DFT results

defect complex of an oxygen vacancy and an added fluorine atom near the a-HfO₂/a-In₃GaZn₂O₈ heterointerface, distance from interface 1 into the amorphous HfO₂: 5.1 Å by HSE (remark: one site in one model; the defect moves or rebonds away from this site; a lower structure may be missing; not checked against measurements) -> binding energy (positive if bound) relative to interstitial F 5.7 Å into the amorphous HfO2 (Fermi level at the VBM of amorphous In3GaZn2O8) -0.01 eV, binding energy (positive if bound) relative to interstitial F 5.7 Å into the amorphous HfO2 (Fermi level at mid-gap of amorphous In3GaZn2O8) 1.19 eV, binding energy (positive if bound) relative to interstitial F 5.7 Å into the amorphous HfO2 (Fermi level at the CBM of amorphous In3GaZn2O8) 1.19 eV